DFT results

| crystal | space group | case | functional | remark | result |
|---|---|---|---|---|---|
| α-molybdenum diboride | - | Se incorporated on the B sublattice, 1 in 16 | r2SCAN | - | substitutional energy 5.64 eV |
| YRhH$_6$ | R$\bar{3}$m, rhombohedral | La incorporated on the Y sublattice, 1 in 8 | HSE06 | - | substitutional energy -0.49 eV |
| BaMnAs$_2$O$_8$(100) surface | C2/m, monoclinic | 4.0 Å film | r²SCAN+rVV10 | not the ground state | VBM depth below vacuum 6.53 eV |
| ScAgP$_2$Se$_6$ | P$\bar{3}$1c, trigonal | - | HISS | - | calculated E$_{gap}$ 2.96 eV |